Calculated properties

When a neutral V vacancy in SrAgVTe3 [P21/m] (24-atom cell) is calculated with GGA-PBEsol, the N(E) within ~0.4 eV of E_F is 0.562 states/eV per atom, the spin polarization near E_F is 55.64 %, the net spin magnetization integrated over the cell is 3.682 μB and the largest on-site spin moment is 1.829 μB.
When LaIrGe2Si [I4mm] is calculated with GGA-PBEsol, the C33 is 190.0 GPa, the C44 is 60.26 GPa, the Hill-averaged Poisson ratio is 0.284, the isotropic aggregate V_P is 4.753 km/s, the transverse acoustic velocity v_T in polycrystalline form is 2.609 km/s and the Debye temperature from elastic constants is 324.9 K.